Task: estimate the DFT-HSE06 result for a neutral Se-on-Pb antisite (next to 3 S and 3 Te) in Pb8S3SeTe4 [R-3m] (32-atom cell, from the pure elements) (remark: doubtful: it includes the strain energy of another functional's geometry).
Answer: formation energy 2.11 eV

Q: What does DFT-HSE06 give for a neutral F interstitial in CaF₂ [Pnma] (48-atom host supercell, Ca-rich regime)?
A: The formation energy is 7.54 eV.

Task: estimate the r2SCAN+rVV10 result for the neutral Zn vacancy (site 2 of 3) in Mg₃Zn₃S₄Se₂ [Cm] (36-atom simulation cell, with respect to the elemental phases).
Answer: formation energy 4.13 eV

Task: estimate the DFT-PBEsol result for the neutral Ti vacancy in TiPdZn₂ [F4̄3m] (32-atom simulation cell, with respect to the elemental phases).
Answer: formation energy 1.04 eV

Q: What does LAK give for a neutral O interstitial in LiCaGaF6 [P312] (27-atom cell, from the pure elements) (remark: doubtful: it includes the strain energy of another functional's geometry)?
A: The formation energy is 2.59 eV.

Q: What does DFT-r2SCAN give for the neutral In vacancy in InAs [P4₂/mnm] (32-atom host supercell, In-rich regime) (remark: doubtful)?
A: The formation energy is 3.84 eV.

Task: estimate the r2SCAN-L result for the neutral P vacancy (site 1 of 3) in TaNb₇As₃P₅ [C2] (32-atom simulation cell, with respect to the elemental phases) (remark: doubtful: it includes the strain energy of another functional's geometry).
Answer: formation energy 4.39 eV

Q: What does DFT-PBEsol give for the neutral Zn vacancy (4-fold site) in CaPd₂Zn₂ [I4/mmm] (30-atom simulation cell, with respect to the elemental phases)?
A: The formation energy is 1.23 eV.

Task: estimate the r2SCAN+D3(BJ)-ATM result for the neutral Zn vacancy (site 4 of 4) in Hf₃CuZn₈ [Cm] (36-atom simulation cell, with respect to the elemental phases).
Answer: formation energy 1.07 eV

Q: What does MACE-MPA-0 (machine-learned potential) give for the neutral Ge vacancy in Rh₂CuGe [Fm3̄m] (32-atom simulation cell, with respect to the elemental phases)?
A: The formation energy is 3.16 eV.

Q: What does DFT-HSE06 give for a neutral Sc interstitial in LaScC [Pmmn] (36-atom simulation cell, with respect to the elemental phases) (remark: doubtful: it includes the strain energy of another functional's geometry)?
A: The formation energy is 1.49 eV.

Q: What does mBEEF give for a neutral Ag interstitial in RbAgPtF6 [P312] (27-atom cell, from the pure elements) (remark: doubtful: it includes the strain energy of another functional's geometry)?
A: The formation energy is 1.82 eV.

Task: estimate the DFT-r2SCAN result for a neutral Li interstitial in Al4As3Sb [P3m1] (64-atom cell, from the pure elements).
Answer: formation energy 0.63 eV

Q: What does optB88-vdW give for a neutral O vacancy in CaH2O2 [P-3m1] (45-atom cell, from the pure elements) (remark: doubtful: it includes the strain energy of another functional's geometry)?
A: The formation energy is 4.30 eV.

Task: estimate the MACE-MPA-0 (machine-learned potential) result for the neutral Te vacancy (site 1 of 2) in Y₆SbTe₃S₂ [C2/m] (36-atom simulation cell, with respect to the elemental phases).
Answer: formation energy 3.49 eV

Task: estimate the DFT-r2SCAN result for neutral antisite Te on the Sb sublattice in SbTe₅ [P2/m] (48-atom host supercell, Sb-rich regime).
Answer: formation energy 0.21 eV